1. Pd2In3 in P-3m1, Y substituting for In (11-fold site), 1 in 18: PBEsol substitution energy -0.6 eV
2. NbIr in P4/mmm, Li substituting for Ir, 1 in 16: r2SCAN substitution energy 1.6 eV
3. HfCl2Br2 in P2/c, #13, point defect La_Hf, 1/6 substitution: r2SCAN+rVV10 (remark: doubtful: it includes the strain energy of another functional's geometry) substitution energy 0.3 eV
4. Sr2MoO5 in C2/m, #12, point defect Y_Sr (6-fold site), 1/8 substitution: HSE06 substitution energy -1.1 eV